Computed values

BaTa2O6 (space group P4/m); r²SCAN; density 7.88 g/cm³; energy above competing phases 12 meV/atom; cohesive energy 7.16 eV/atom; vs experiment: BaTa2O6 (hexagonal, P6/mmm): density 7.65 g/cm³ (experimental density)
Ag2CaSe2 (space group P-3m1); r²SCAN+rVV10; density 6.05 g/cm³; energy above competing phases 25 meV/atom; cohesive energy 3.78 eV/atom
ordered Sn0.8Ge0.2Te0.8Se0.2 (space group R3m); r²SCAN+rVV10; density 6.29 g/cm³; energy above competing phases 28 meV/atom; cohesive energy 3.32 eV/atom
ReHg7Cu16Si8Te24S8 (space group Cm); r²SCAN+rVV10; density 6.38 g/cm³; energy above competing phases 102 meV/atom; cohesive energy 3.31 eV/atom; states at Fermi level 0.03 per eV per atom
In2Fe3 (space group R-3m); r²SCAN; density 8.08 g/cm³; energy above competing phases 119 meV/atom; cohesive energy 3.64 eV/atom; states at Fermi level 0.67 per eV per atom
SnTi3C2 (space group P63/mmc); LDA; density 6.27 g/cm³; energy above competing phases -17 meV/atom; states at Fermi level 0.33 per eV per atom; vs experiment: density 5.95 g/cm³ (theoretical density from lattice parameters)
Nb2Mo3Ga3 (space group P63/mcm); r²SCAN; density 8.90 g/cm³; energy above competing phases 269 meV/atom; cohesive energy 4.82 eV/atom; states at Fermi level 0.58 per eV per atom
Sn3Zr10Sb3 (space group P-62m); r²SCAN+rVV10; density 7.57 g/cm³; cohesive energy 5.65 eV/atom; states at Fermi level 0.608 per eV per atom
Al4Ga2O9 (space group P-3c1); r²SCAN; density 4.88 g/cm³; energy above competing phases 14 meV/atom; cohesive energy 5.93 eV/atom
ZrAsSe (space group Immm); r²SCAN; density 6.57 g/cm³; energy above competing phases -11 meV/atom; cohesive energy 4.97 eV/atom; states at Fermi level 0.14 per eV per atom
Sc4TiCo5 (space group P4/mmm), no spin; r²SCAN+rVV10; density 6.05 g/cm³; cohesive energy 4.91 eV/atom; states at Fermi level 0.661 per eV per atom
CsTmSiS4 (space group P212121); r²SCAN; density 4.07 g/cm³; energy above competing phases -28 meV/atom; vs experiment: CsTmSiS4 (orthorhombic): density 4.12 g/cm³ (from X-ray cell)